## gas-phase dissociation AlH2(OEt) → AlH(OEt) + H
r²SCAN-D4//ωB97X-D3(BJ) results
remark: not checked against measurements
ΔE_diss(0 K): 3.40 eV

## W(110) (clean surface), ordered monolayer of the phosphonic acid C18H39O3P (R-PO(OH)2 → RPO3* + H2, R = octadecyl), 4.04 × 10¹⁴ molecules/cm², 2 per cell
r²SCAN+rVV10 on rev-vdW-DF2 geometries results
remark: not checked against measurements
monolayer formation energy per molecule from the uncoated substrate and the vapor (negative values favorable): -5.01 eV
substrate workfunction (WF) before SAM deposition: 5.02 eV

## aqueous [In(C7H6N2)(H2O)5]³⁺, octahedral, singlet, ligand bound by 1 ring N, protonated at ring N; ligand, in any protonation state: benzimidazole
B3LYP-D4/C-PCM with no outer waters results
bond distance from In to the endocyclic N atom of the ligand: 2.158 Å
shortest In–O_w bond distance: 2.215 Å
length of the longest indium–water bond: 2.223 Å

## monoclinic HfO2 [P21/c], vacancy of O, on the O site with 3 Hf neighbours at a mean 2.08 Å, net spin 1 μB at charge +1 and 0 μB at charge 0, in a metastable form at charge 0
DD-r²SCAN + one-dimensional multiphonon theory with HSE06 coupling results
remark: other routes probably dominate; such values missed their lab check badly, and real capture can be far faster
direct MPE electron capture cross section at 300 K (initial charge +1): 1.8e-18 cm²

## ScBr3 + N2H4 → Sc(NH2NH)Br2 + HBr (gas-phase protonolysis)
PBE0-D3(BJ)//ωB97X-D3(BJ) results
remark: the same calculation in ωB97M-V missed its lab check on transition metals' reaction enthalpies
ΔH_rxn at 298 K: 20.8 kJ/mol

## unsupported 8-cation-layer Hf0.5Zr0.5O2 (-101) slab cleaved from the monoclinic P21/c phase, interleaved Hf and Zr planes, each face modified by 1 replacement(s) of one O with 2 F per 35 Å² cell
HSE06 on r²SCAN+rVV10 geometries results
remark: not checked against measurements; the k-mesh can miss a band edge
bulk-referenced electron affinity (average of the two surfaces): 4.11 eV

## amorphous mixed oxide of indium, gallium and zinc in the atomic proportions 2:2:1, In atom (bonded to 6 O; 2.63 Å from the defect) at interstitial H (charge -1; as a hydroxyl; nearest metals Ga at 2.6 Å, In at 2.6 Å, Ga at 2.6 Å, In at 2.7 Å and Ga at 3.1 Å)
HSE06 on r²SCAN geometries results
remark: such values missed their lab check, which had only other elements; a learned potential made the glass; it may ionize in a larger cell; metals trap two of the electrons, and in HSE06 such forms are almost never as stable as charge +1
QCC C_Q for In-115: -223 MHz

## 4H-SiC, H–vacancy defect pair (H_i–V_C), 4H polytype, charge -1, on the C site with 4 Si at 1.89 Å, atom: Si with 1 H at 1.64 Å and 3 C at 1.90 to 1.92 Å, 1.6 Å from the defect
PBEsol ΔSCF on r²SCAN geometries results
remark: such values missed their lab check; the frozen core may make Si's shifts 10 to 20% too large
Si 2p core-level shift relative to the same site in the perfect crystal: -1.33 eV
Si 2p core-level shift with respect to the site-averaged pristine bulk value: -1.31 eV

## MgNiGe [Pnma], r2SCAN structure, axes b < a < c
PBEsol results
ρ₀λ product along a (constant mean free path approximation): 20.5 ×10⁻¹⁶ Ω m²
b-axis ρ₀λ figure of merit in the constant-mean-free-path approximation: 10.0 ×10⁻¹⁶ Ω m²
ρ₀λ product along c (constant mean free path approximation): 15.3 ×10⁻¹⁶ Ω m²
constant-mean-free-path ρλ (harmonic mean over the three principal axes): 14.0 ×10⁻¹⁶ Ω m²

## oxygen-deficient Lu-doped rutile TiO2 (2 Ti-site Lu and 1 O vacancy in 8 f.u.), lowest-energy configuration found, zero stress, space group Imm2, ideal rutile axes a ≤ b
r²SCAN+rVV10 results
remark: not checked against measurements
cell parameter a: 4.694 Å
b: 4.694 Å
lattice constant c: 3.106 Å
volume per f.u.: 34.10 Å³
maximum deviation of the cell angles from 90°: 4.8 °

## gaseous ReBr5, name: rhenium pentabromide
ωB97M-V without VV10//ωB97X-D3(BJ) results
remark: not checked against measurements
rotationally averaged electronic polarisability in the static limit: 23.9 Å³

## α-cristobalite SiO2(101) with 4.9 single silanols per nm², reaction O-BCl2* + H → O-BCl* + HCl (ligand's removal by a hydrogen atom; following O-H* + BCl3 → O-BCl2* + HCl; the grafted B is bonded to one O of the surface), 1.63 nm² cell
ωB97M-V//r²SCAN+rVV10 with a CCSD(T) cluster correction results
remark: not checked against measurements
adsorption energy before reaction (negative if bound): 0.01 eV
energy of reaction between isolated reactants and isolated products: 0.70 eV
reaction energy excluding product desorption (separated reactants to adsorbed products): 0.38 eV
desorption energy E_des (gaseous product): 0.32 eV

## amorphous indium-zinc oxide (1:3 In:Zn), O atom (neighbours Zn at 1.92 Å (which has 4 O), Zn at 1.94 Å (4 O), In at 2.05 Å (3 O); 2.83 Å from the defect) at an O vacancy (charge +1; the missing O was bonded to 2 In and 2 Zn; nearest metals In at 1.8 Å, In at 2.3 Å, Zn at 2.5 Å, Zn at 2.9 Å and Zn at 2.9 Å)
r2SCAN results
remark: not checked against measurements; a learned potential made the glass; it may ionize in a larger cell; this form is never the stable one in HSE06
Fermi contact coupling A_iso of ¹⁷O: -68.0 MHz
¹⁷O HFC tensor principal value of least magnitude: -49.0 MHz
¹⁷O HFC tensor principal value of intermediate magnitude: -50.0 MHz
¹⁷O hyperfine tensor eigenvalue of greatest magnitude: -105 MHz

## low-density a-InGaZnO4 (ρ = 5.24 g/cm³), Zn atom (bonded to 3 O; to 4 O without the defect; 3.09 Å from the defect) at an O vacancy (charge +2; the missing O was bonded to 1 In, 1 Ga and 1 Zn; nearest metals In at 1.8 Å, Zn at 2.1 Å, Ga at 2.5 Å, Zn at 2.8 Å and Zn at 3.1 Å)
LAK on r²SCAN geometries results
remark: such values missed their lab check; a learned potential made the glass; includes a lasting rearrangement of the glass
⁶⁷Zn C_Q: 48.4 MHz

## ZnF2(110), reaction Zn* + pyridine(g) → Zn(py)* (py = pyridine) at a top Zn atom (originally bonded to 5 F), surface unit cell of 1.65 nm²
r²SCAN+rVV10 results
remark: not checked against measurements
reaction energy of ligand uptake: -1.75 eV

## reaction Al(OSiH3)⁺(g) → Al⁺(g) + SiH3O(g)
ωB97M-V//ωB97X-D3(BJ) results
remark: not checked against measurements
reaction energy for dissociation at 0 K: 2.63 eV

## dissociation of adsorbed SiHCl3 into adsorbed SiHCl2 and Cl on Rh(111)
harmonic transition-state theory on RPBE//rev-vdW-DF2 results
remark: it probably has a faster way to split
log10 of the reverse rate coefficient in s⁻¹ per surface site at 300 °C, for unit coverages of the reacting species: -3.4
log10 of the probability of reaction per surface impingement from the gas at 300 °C: -14.3

## amorphous gallium-zinc oxide (1:1 Ga:Zn), Zn atom (bonded to 3 O and 1 H; to 4 O without the defect; 1.83 Å from the defect) at an O vacancy holding one H (charge +1; as H on metal; the missing O was bonded to 2 Ga and 2 Zn; nearest metals Ga at 1.8 Å, Zn at 2.0 Å, Ga at 2.5 Å, Zn at 2.7 Å and Zn at 2.9 Å)
r2SCAN results
remark: such values missed their lab check; a learned potential made the glass
⁶⁷Zn C_Q: 28.5 MHz
quadrupole asymmetry parameter η: 0.88

## hydroxylated (001) surface of anatase TiO2, bearing 4.7 terminal OH groups per square nanometre, reaction O-H* + MoO2Cl2 → O-MoO2Cl* + HCl (first ligand exchange), surface cell area 1.28 nm²
ωB97M-V//r²SCAN+rVV10 results
remark: not checked against measurements
energy of reaction between isolated reactants and isolated products: -0.18 eV
E(separated products, best site found) − E(separated reactants): -0.50 eV
reaction energy excluding product desorption (separated reactants to adsorbed products): -0.56 eV
desorption energy E_des (gaseous product): 0.39 eV

## gas-phase reaction e + SnH3(CF3) → CF3⁺ + SnH3 + 2e
B2GP-PLYP-D3(BJ)//ωB97X-D3(BJ) results
remark: not checked against measurements
thermochemical threshold at 0 K: 11.88 eV

## wurtzite GaN, H–S defect pair (H_i–S_N), charge 0, Cs symmetry, local vibrational mode: the highest of 3, mainly a stretch of Ga-H
r2SCAN results
mode frequency (harmonic): 1884 cm⁻¹
harmonic frequency with the defect's H replaced by D: 1344 cm⁻¹

## bare TiN(100), reaction [C5H7O2]* + Ru(PhEt)(Et-chd) → [C5H7O2]Ru(PhEt)* + Et-chd (Ru(PhEt)(Et-chd) = (1-ethyl-1,4-cyclohexadiene)(ethylbenzene)ruthenium) at a full inhibitor layer of acetylacetone (enol) (bound by Hacac → C5H7O2* + ½ H2; 3.4 per nm²), less one molecule per cell,, 1.78 nm² cell, gas at 10 Pa
transition-state theory on optB88-vdW//r²SCAN+rVV10 results
remark: not checked against measurements; a higher saddle may lie on the way; from a constrained structure, not a true saddle; with estimated vibrations
base-10 logarithm of the reactive sticking coefficient, 250 °C: -19.0

## diamond cubic Si, W substitutional (W_Si), net spin moment: 2 μB for charge 0, 1 μB for charge -1
HISS results
remark: such values missed their lab check
Franck–Condon relaxation energy in charge state 0 after a vertical transition from charge state -1: 0.06 eV
HR factor, q = 0, starting at the q = -1 geometry: 1.6
effective phonon energy at charge 0, 0/-1 configuration coordinate: 36 meV
Franck–Condon relaxation energy in charge state -1 after a vertical transition from charge state 0: 0.06 eV
HR factor, q = -1, starting at the q = 0 geometry: 1.5
effective phonon energy at charge -1, 0/-1 configuration coordinate: 37 meV

## alpha-Al2O3 [R-3c], Li replacing Al (Li_Al), lowest formation energy configuration for each q
HSEsol results
remark: not checked against measurements
V_rel (q = -1, E_F = VBM): 3.6 Å³
defect relaxation volume in charge state -1 at E_F = E_CBM: -4.3 Å³

## TiCl2(OAc)⁺ + Cl dissociation pathway of isolated TiCl3(OAc)⁺
ωB97M-V//ωB97X-D3(BJ) results
remark: not checked against measurements
reaction energy for dissociation at 0 K: 0.93 eV

## Si(GeH3)(OH)2-GeH3 + OH⁻ + N(CH3)4⁺ reaction (aqueous, Si-Ge cleavage, SiGe cluster model), associative mechanism, 3 additional explicit waters, preformed etchant complex at 1 mol/L
r²SCAN-D4/SMD//B3LYP-D4 results
remark: this method missed its lab check
complexation free energy at 25 °C (reactant complex minus separated reactants): -26.5 kJ/mol
Gibbs free energy of the first transition state (Si-O bond formation) relative to the separated reactants at 25 °C: 26.0 kJ/mol
G_rel of the 1st intermediate (adduct, T = 25 °C, referenced to separated reactants): -9.1 kJ/mol
Gibbs free energy of TS2 (Si–Ge bond cleavage) relative to the separated reactants at 25 °C: -2.5 kJ/mol
second-intermediate free energy referenced to the free reactants (bond broken, entering group bonded to the centre, 25 °C): -51.4 kJ/mol
ΔG(TS3, H transfer) vs. separated reactants at 25 °C: -47.7 kJ/mol

## amorphous Ga2O3 (a-Ga2O3), Ga atom (neighbours O at 1.87, 1.87, 1.89 and 2.02 Å; nearest metal Ga at 2.77 Å; 1.95 Å from the defect) at an O vacancy holding one H (charge 0; as H on metal; the missing O was bonded to 4 Ga; nearest metals Ga at 1.6 Å, Ga at 2.0 Å, Ga at 2.2 Å, Ga at 2.2 Å and Ga at 3.3 Å)
HSE06 on r²SCAN geometries results
remark: not checked against measurements; a learned potential made the glass; it may ionize in a larger cell; this method's Ga and In couplings were 30 to 70% too small in two measured radicals; the isotropic part lacks core polarization; this form is never the stable one in HSE06
Ga-69 isotropic HFCC: 900 MHz
smallest-magnitude principal value of the ⁶⁹Ga hyperfine tensor: 863 MHz
intermediate-magnitude ⁶⁹Ga A-tensor principal component: 865 MHz
⁶⁹Ga hyperfine principal value (largest in magnitude): 972 MHz

## amorphous indium-zinc oxide (5:1 In:Zn), O atom (bonded to 3 In and 1 Zn; 3.20 Å from the defect) at an O vacancy holding two H (charge +2; as one H on metal and a hydroxyl; the missing O was bonded to 4 In and 1 Zn; nearest metals Zn at 2.0 Å, In at 2.3 Å, In at 2.6 Å, In at 2.7 Å and In at 2.8 Å)
r2SCAN results
remark: not checked against measurements; a learned potential made the glass; without the cell's charged background, about 0.2 eV higher per unit of positive charge; with the core hole its sign may differ
initial-state O 1s core-level binding energy shift relative to the O average in the defect-free film: 0.44 eV
initial-state chemical shift of the O 1s XPS binding energy from the same atom's defect-free value: 0.09 eV

## carbon at the coincidence-lattice interface of molybdenum (110) with the tantalum-terminated (0001) face of WC-type TaN, 1 solute per 1.05 nm², 15:14 surface unit cell match, twist angle 0.4°, TaN strain 1.4% and -0.7%
r2SCAN results
remark: not checked against measurements; an idealized interface, with no sites tried inside the TaN
solute binding energy at the most stable site relative to an interstitial site in bulk Mo, negative if bound: -2.22 eV

## one Pt atom on suspended monolayer 1H-MoS2 where the two S atoms of one column are both exchanged for O, at its adsorption site
r²SCAN+rVV10 results
Q_B(Pt): 0.08 e
Hirshfeld spin population of Pt, N↑ − N↓: 0.00 μB
total magnetization: 0 μB
shortest Pt-S distance: 2.19 Å
shortest Pt-Mo distance: 2.78 Å

## the gas-phase reaction CuCp2 + H2O → CuCp(OH) + CpH
transition-state theory on PBE0-D3(BJ) results
remark: not checked against measurements; the saddle lies below the separated products; the barrier from the reactants' complex may be much higher
log10(k′/s⁻¹), with k′ the pseudo-first-order rate constant at 100 Pa co-reactant and 200 °C: -2.4
log10(k′/s⁻¹), with k′ the pseudo-first-order rate constant at 100 Pa co-reactant and 300 °C: -1.6
log10(k′/s⁻¹), with k′ the pseudo-first-order rate constant at 100 Pa co-reactant and 400 °C: -1.0

## the reaction CH3C(O)CHCCH* → CH3CCHCCH* + O* on Al/Ir-terminated IrAl(110)
RPBE//rev-vdW-DF2 results
remark: not checked against measurements
reaction energy at infinite separation of the adsorbed species: 0.28 eV